Calculated properties

We ran PBEsol molecular dynamics on one impact of a neutral 75 eV Ar atom on monoclinic HfO2(-111) after fluorination to a coverage of 18.3 F/nm² (incident along the normal, aimed at a point 0.1 Å from the highest atom, which is F, on a line that passes 0.08 Å from F 1.8 Å above the top and 0.69 Å from Hf at the top, slab at 0 K) (remark: not checked against measurements; one trajectory, not a mean) and found that its kinetic energy of the scattered Ar is 0.53 eV and its reflected Ar energy as a percentage of its incident energy is 0.7 %.

We ran PBEsol on HSE06 geometries on a Sr atom occupying a Ga lattice site in wurtzite GaN (P63mc) (charge 0, spin 1/2, about Cs symmetry, nucleus: Ga with 4 N at 1.94 to 2.00 Å, 4.94 Å from the atom with the most spin) (remark: the isotropic part lacks core polarization) and found that its gallium-69 contact hyperfine constant is -6.12 MHz and its ⁶⁹Ga anisotropic hyperfine parameter b (A∥ = a + 2b) is -0.15 MHz.

When the reaction Ni* + 2 F* + 2 H2(g) → Ni vacancy + NiH2(g) + 2 HF(g) at a top Ni atom (originally bonded to 5 F) on NiF2(110) (1.20 nm² cell) is calculated with RPBE//r2SCAN+rVV10 (remark: r2SCAN+rVV10 missed its lab check on which materials etch; another spin state is close in energy), the overall energy of reaction per atom etched is 4.43 eV.

We ran DD-r2SCAN on Cl on O's site next to Mg on Zr's site in monoclinic ZrO2 (P21/c) (in its lowest form at each charge) (remark: not checked against measurements) and found that its relaxation volume (charge state -1, electron reservoir at the VBM) is 7.5 Å3, its Ω_rel for q = -1 with E_F at the conduction-band minimum is 7.2 Å3, its biaxial strain coefficient of the formation energy ((001) plane, tensile strain positive) in charge state -1, Fermi energy at the valence-band maximum is -144 meV/% and its linear coefficient of E_f(ε) for uniaxial stress in the [100] direction, ε > 0 in tension, charge state -1, ε_F at the VBM is -74 meV/%.

We ran HSE06 on r2SCAN geometries on an O atom (bonded to 2 In, 1 Ga and 1 Zn; 3.14 Å from the defect) at interstitial H (charge -1; as a hydroxyl; nearest metals Zn at 2.3 Å, In at 2.6 Å, In at 2.6 Å, Zn at 2.9 Å and In at 3.0 Å) in a-InGaZnO (In:Ga:Zn = 4:1:1) (remark: such values missed their lab check; a learned potential made the glass; it may ionize in a larger cell; metals trap two of the electrons, and in HSE06 such forms are almost never as stable as charge +1) and found that its ¹⁷O quadrupolar coupling constant C_Q is -1.64 MHz.

When the Fe interstitial in Al4Sb3As (P-43m) (an ordered alloy, with the pure elements as reservoirs) is calculated with r2SCAN+rVV10 with HSE06 band edges (remark: a lower state may be missing; not checked against measurements), the formation energy ΔE_f with the Fermi level at the center of the bandgap is 1.73 eV and the defect charge state q (E_F at midgap) is 1 e.

When a pair made of an O vacancy defect and a C atom occupying an O lattice site in monoclinic Ga2O3 (on the O site with 3 Ga neighbours at a mean 1.91 Å and the O site with 4 Ga neighbours at a mean 2.01 Å, net spin 1 μB at charge +1 and 0 μB at charge 0, in a metastable form at charge 0) is calculated with HISS (remark: one charge is never the lowest (negative U); the host also self-traps holes; such barriers missed their lab check, and real ones can be far lower), the classical activation energy for hole capture at charge 0, from the CC diagram is 1.57 eV and the hole capture barrier from Marcus theory (initial charge state 0) is 2.23 eV.

When F substituting for N near the SiO2/GaN interfaces on both polar faces (3.2 Å into the GaN from interface 1, the Ga face, (0001), of GaN against SiO2) is calculated with HSE06 (remark: one site in one model; shallow levels aren't counted), the thermodynamically stable charge state for E_F at the GaN valence band maximum is 2 e and the stable charge state at the CBM of GaN is 0.00 e.

We ran rev-vdW-DF2 on SiH3N(CH3)2 adsorbed on Co/Si-terminated CoSi(100) precovered with 3.4 CH2CHCH2 per nm² (1.17 nm² cell) (remark: an adsorbed state may be short-lived; it may split as it lands) and found that its shortest adsorbate-to-substrate Si–Co bond distance is 2.31 Å, its d_min(Si_ads-Si_surf) is 2.82 Å, its shortest adsorbate-to-substrate H–Co bond distance is 1.49 Å, its length of the longest C-N bond within the adsorbed species is 1.47 Å, its r(N–Si) within the adsorbate is 1.80 Å and its length of the longest Si-H bond within the adsorbed species is 1.90 Å.

We ran TASK on V_O near the interface of orthorhombic Hf0.5Zr0.5O2 with its (100) face on amorphous SiO2 (1.8 Å into the orthorhombic Hf0.5Zr0.5O2 from interface 1) (remark: one site in one model; the defect moves or rebonds away from this site; the same calculation in HSE06 missed its lab check) and found that its E_t − E_V (+2/0, o-Hf0.5Zr0.5O2) is 4.54 eV.

We ran DLPNO-CCSD(T)/CBS//B3LYP-D4 plus ωB97M-V/SMD solvation with no outer waters on the formation of [Sb(C2H3O2)2(OH)(H2O)] and H2O from [Sb(C2H3O2)(OH)2(H2O)] and C2H4O2 in aqueous solution (ligand, in any protonation state: acetate) (remark: not checked against measurements, and ωB97M-V/SMD's mean absolute error on binding constants is 9.3 log units) and found that its base-10 logarithm of the equilibrium constant at 25 °C is -2.3.

We ran RPBE//rev-vdW-DF2 on the reaction Ir(MeCp)(cod)* → Ir(cod)* + (MeCp)* on Ir(111) precovered with 3.7 NH per nm² (1.61 nm² cell, cod: 1,5-cyclooctadiene) (remark: the layer has a lower arrangement that the search missed; the barrier may be too high, as the path starts above the reactants' lowest state; the search may have missed a lower arrangement of the layer; the saddle is mainly another motion than the bond's breaking; the reactant is unbound in this method, so this means little) and found that its activation energy from the adsorbed reactant is 1.92 eV.

When the open step along [11-2] on the Ti-ended (111) surface of TiN (Fm-3m) (unreconstructed, one layer high, from the vicinal (7 11 9) surface with terraces 13.4 Å wide, second lowest-energy edge termination in PBEsol at midway chemical potentials, whose least coordinated atom is Ti with 2 neighbours, stoichiometric) is calculated with GGA-PBEsol, the decrease in step formation energy per step period upon structural relaxation is 370 meV, the number of missing neighbors within 2.53 Å per step period, in excess of those of the terraces is 2, the period along the step edge is 5.16 Å and the step height h is 2.43 Å.

When the HF2⁻ etching step breaking the Si-H bond of SiH-H on an edge of a ten-atom silicon cage cluster (H-capped, (100)-face-like), aqueous (3 further explicit waters, etchant at 1 mol/L, associative path) is calculated with ωB97M-V/SMD//B3LYP-D4 (remark: this method missed its lab check), the gas-phase electronic term ΔE‡_gas of the Gibbs energy of activation at 25 °C is -9.7 kJ/mol, the continuum solvation contribution to the Gibbs energy of activation at 25 °C is 46.9 kJ/mol and the ZPE contribution to ΔG‡ at 25 °C is -2.4 kJ/mol.

When an O atom (bonded to 2 In and 2 Zn; 3.09 Å from the defect) at an O vacancy holding one H (charge -1; as H on metal; the missing O was bonded to 2 In and 1 Ga; nearest metals In at 2.0 Å, In at 2.1 Å, Ga at 2.1 Å, Zn at 2.7 Å and Zn at 3.2 Å) in a-InGaZnO (In:Ga:Zn = 2:1:1) is calculated with r²SCAN (remark: such values missed their lab check; a learned potential made the glass; it may ionize in a larger cell; metals trap two of the electrons, and in HSE06 such forms are almost never as stable as charge +1; the sign means little, as η is near 1), the ¹⁷O quadrupolar coupling constant C_Q is -1.12 MHz and the quadrupolar asymmetry parameter η_Q is 0.91.

When an O atom (neighbours Zn at 2.04 Å (which has 5 O), In at 2.10 Å (5 O), In at 2.18 Å (5 O), In at 2.28 Å (5 O); 2.36 Å from the defect) at an O vacancy (charge +2; the missing O was bonded to 4 In; nearest metals In at 2.3 Å, In at 2.4 Å, In at 2.5 Å, In at 2.6 Å and Ga at 3.5 Å) in amorphous In-Ga-Zn oxide (In:Ga:Zn = 3:1:2) is calculated with r²SCAN (remark: not checked against measurements; a learned potential made the glass; without the cell's charged background, about 0.2 eV higher per unit of positive charge; with the core hole its sign may differ), the O 1s XPS binding energy shift (initial-state approximation) referenced to the mean of all O sites in the defect-free film is 0.67 eV and the defect-induced initial-state shift in the O 1s binding energy of the same atom is 0.91 eV.

When the band of the bend of CH bonded to two C and Ru (mixed with the C-C stretch of CH bonded to two C and Ru; C-C stretch of CH bonded to two C; the 4th highest in wavenumber of 6 such; 2 modes per cell) at the reacting site before the step C5H5* + H* → CpH (earlier: CpH dissociates at a bond to H) on uncovered (0001) face of ruthenium (1.0 nm² cell) is calculated with r2SCAN+rVV10 (remark: such values missed their lab check in r2SCAN+rVV10), the minimum harmonic wavenumber among the band's modes is 949 cm^-1 and the harmonic frequency ω of the band's highest-frequency mode is 961 cm^-1.

We ran r²SCAN on an O atom (bonded to 1 Ga and 3 Zn; 3.55 Å from the defect) at interstitial H (charge +1; as a hydroxyl; nearest metals Zn at 2.4 Å, Ga at 2.7 Å, Zn at 2.8 Å, Ga at 2.8 Å and Zn at 2.9 Å) in amorphous InGaZnO4 of low density (5.53 g/cm³) (remark: such values missed their lab check; a learned potential made the glass; the sign means little, as η is near 1) and found that its ¹⁷O quadrupolar coupling constant C_Q is 2.29 MHz and its quadrupolar asymmetry parameter η_Q is 0.94.

We ran DD-r2SCAN on Cd on Ga's site next to a vacancy of P in zinc-blende GaP (F-43m) (in its lowest form at each charge) (remark: the spin is unsure; not checked against measurements) and found that its minimum eigenvalue of the elastic dipole tensor P(q = -2), electron chemical potential at the VBM (positive for a defect that expands the host) is -13.4 eV, its second-largest principal value of the elastic dipole tensor P_ij at q = -2 with the Fermi level at the valence band edge (positive sign for expansion) is -11.6 eV and its largest principal elastic dipole component, q = -2, Fermi level referenced to and set at the VBM (positive sign for lattice dilation) is 2.4 eV.

When the gas-phase ion-pair formation e⁻ + GaMe2(NEtMe) → GaMe2⁻ + NEtMe⁺ (rearranged) + e⁻ is calculated with CCSD(T)//ωB97X-D3(BJ) (remark: not checked against measurements), the thermochemical threshold E_th(0 K) is 7.73 eV.

When an O atom (bonded to 2 In and 2 Zn; 3.30 Å from the defect) at interstitial H (charge -1; as a hydroxyl; nearest metals Zn at 2.3 Å, In at 2.6 Å, Ga at 2.8 Å, In at 2.9 Å and Zn at 3.0 Å) in a-InGaZnO (In:Ga:Zn = 5:1:3) is calculated with LAK on r2SCAN geometries (remark: such values missed their lab check; a learned potential made the glass; it may ionize in a larger cell; metals trap two of the electrons, and in HSE06 such forms are almost never as stable as charge +1), the ¹⁷O quadrupolar coupling constant C_Q is -2.02 MHz.

When NiCp(NO) adsorbed on Si-terminated NiSi2(111) precovered with 2.6 N(CH3)2 per nm² (1.15 nm² cell) is calculated with rev-vdW-DF2 (remark: this method missed its lab check on clean surfaces), the adsorbate binding energy (negative = attractive) is -1.23 eV and the adsorption energy difference from the bare surface (positive if weaker) is 0.32 eV.

When a pair made of a N self-interstitial and a Si atom occupying an Al lattice site in wurtzite AlN (P63mc) (charge +1, spin 1/2, about Cs symmetry, nucleus: Si with 4 N at 1.70 to 1.76 Å, part of the defect, 1.7 Å from the atom with the most spin) is calculated with r2SCAN on HSE06 geometries (remark: the isotropic part lacks core polarization), the ²⁹Si Fermi contact term is 21.6 MHz and the anisotropic ²⁹Si hyperfine constant b (A∥ = a + 2b) is 0.86 MHz.

When the (597) surface plane of CoSi2 (fluorite structure, unreconstructed, terrace ending in a whole Si-Co-Si layer, vicinal to (111), lowest-energy edge termination in PBEsol at midway chemical potentials, whose least coordinated atom is Si with 5 neighbours, with 1 more Si atom per period than the crystal and its terraces would have) is calculated with LDA on rescaled PBEsol geometries (remark: not checked against measurements), the WF is 5.16 eV.

When Hf diffusion along the coincidence interface of Cu(111) with Ti-terminated TiN(111) (matched at 4:3 surface cells, rotated by 30°, TiN strained by -2.4% and -2.4%) is calculated with RPBE (remark: the same calculation in r2SCAN missed its lab check; an idealized interface), the excess energy of Hf on a substitutional site over the most favorable Hf configuration there is 0.00 eV, the substitutional hafnium–copper vacancy pair energy relative to the most stable hafnium state there is 0.42 eV and the interstitial or interstitialcy Hf defect energy, with the most stable Hf state there as zero is 0.39 eV.

We ran finite-field PBEsol on those unreacted Si-H bonds that were held in place (2 per cell) around the step Si-H* + Ru(EtCp)(dmpd) → Si-Ru(EtCp)* + Hdmpd (dmpd = 2,4-dimethylpentadienyl) on H-passivated Si(100)-2×1 surface made up of H–Si–Si–H dimers (1.2 nm² cell) (remark: not checked against measurements; the product may have lower forms; each bond is taken as a local mode) and found that its total infrared stretching intensity after the reaction step, polarised perpendicular to the surface is 16 km/mol.

When the Cp2MoH2/O2/H2 thermal ALD process for Mo on Mo(111) (doses: 10 Pa for 2 s then 100 Pa for 10 s then 100 Pa for 10 s, with 5 s purges) is calculated with a mean-field microkinetic model on r2SCAN+rVV10//rev-vdW-DF2 (worse than guessing on published processes) (remark: this model missed its lab check; the precursor already loosens a ligand as it lands; the model has no sink for the precursor's carbon, so any that stays limits growth; no sign that the precursor is stable; saturation is unsure, as dense layers rebuild the surface), the high-temperature end of the ALD window for a scan from 50 to 400 °C is 400 °C.

We ran r2SCAN+rVV10//rev-vdW-DF2 on the reaction HCOOH* → COOH* + H* on Rh(111) precovered with 1.9 acac per nm² (1.57 nm² cell, acac: acetylacetonate) (remark: not checked against measurements; the slab's lower magnetic state isn't used) and found that its reaction energy E_rxn, non-interacting separate adsorbates is -0.91 eV.

When the gas-phase oxidative addition CoH(PF3)3 + CH4 → CoH2(CH3)(PF3)3 is calculated with PBE0-D3(BJ)//ωB97X-D3(BJ) (remark: the same calculation in ωB97M-V missed its lab check on transition metals' reaction enthalpies; the path may end in a higher isomer of the product), the reaction enthalpy ΔH_r (298 K) is 11.8 kJ/mol.

When the reaction Al(CH3)3(g) + Si2Cl6(g) → Al(SiCl3)(CH3)2(g) + SiCl3CH3(g) is calculated with ωB97X-D3(BJ), the d(Al–Si) of the new bond in the first product is 2.44 Å, the Mayer bond index for the Al-Si bond formed in the first product is 0.79, the net atomic charge of Al in the first product by Hirshfeld partitioning is 0.52 e, the length of the newly formed Si–C bond in the second product is 1.84 Å, the Mayer bond order of the new Si-C bond in the second product is 1.18 and the q_Hirshfeld(Si) in product 2 is 0.36 e.

We ran HISS on a Re atom occupying a Cd lattice site in sphalerite-type CdTe (net spin 0 μB at charge +1 and 1 μB at charge 0, in a metastable form at charge 0) (remark: a lower electronic state was found; this method missed its lab check) and found that its (+/0) donor level above the valence band is 1.38 eV and its (+/0) donor level below the conduction band is 0.47 eV.

We ran r2SCAN with a full core hole on an O atom (neighbours In at 2.03 Å (which has 5 O), In at 2.04 Å (5 O), In at 2.16 Å (6 O); 3.88 Å from the defect) at an O vacancy (charge 0; the missing O was bonded to 1 In and 2 Ga; nearest metals In at 1.4 Å, Ga at 1.8 Å, Ga at 2.3 Å, In at 3.5 Å and In at 3.5 Å) in amorphous In-Ga-Zn oxide (In:Ga:Zn = 3:1:1) (remark: such values missed their lab check; a learned potential made the glass; it may ionize in a larger cell) and found that its change in oxygen K-edge X-ray absorption onset energy from that of the same atom without the defect is -0.45 eV and its change in oxygen K-edge X-ray absorption centroid energy from that of the same atom without the defect is 0.25 eV.